- monoclinic HfO2 [P21/c], N on O's site, on the O site with 3 Hf neighbours at a mean 2.08 Å, net spin 0 μB at charge +3 and 1 μB at charge +2, in a metastable form at charge +3: HISS (remark: one charge is never the lowest (negative U); a lower electronic state was found; such values missed their lab check) vertical emission energy for radiative electron capture at charge state +3 4.16 eV